Computed values

Within r2SCAN meta-GGA, the Ga_Al (q = 0) defect (site 3 of 3) in Al₃As₇Ga₂In₂ (Cm, No. 8) (56-atom cell, chemical potentials of the pure elements) is found to have a defect formation energy of 0.38 eV.

The V_Au (q = 0) defect (9-fold site) in Au₄Mg₆Sr (P6̄m2, No. 187) (33-atom cell, chemical potentials of the pure elements) was studied in MACE-MPA-0 (machine-learned potential), where its defect formation energy equals 2.19 eV.

The Al_Ti (q = 0) defect (6-fold site) in Al₂C₃Ta₂Ti₃ (R3̄m, No. 166) (40-atom cell, chemical potentials of the pure elements) was studied in r2SCAN meta-GGA, where its defect formation energy equals 2.88 eV.

The V_In (q = 0) defect (site 1 of 4) in As₅Ga₂In₄Sb (P1, No. 1) (24-atom cell, chemical potentials of the pure elements) was studied in DFT (PBEsol) (remark: doubtful), where its defect formation energy equals 3.02 eV.